DFT results

At the DFT-r2SCAN level, Ni$_3$MnLa$_2$Sb$_4$ in P$\bar{4}$m2, tetragonal shows a density of 7.86 g/cm³.